crystal & case & functional & remark & isotropic 119Sn hyperfine splitting constant of the atom bearing the most spin density, in the +1 charge state [MHz] \\
\hline
Sn on Ga's site with added H near the interface of amorphous Al2O3 on β-Ga2O3(-201) & 0.5 Å into β-Ga$_{2}$O$_{3}$ from interface 1 & HSE06 & one site in one model; this method missed its lab check & -16951.4 \\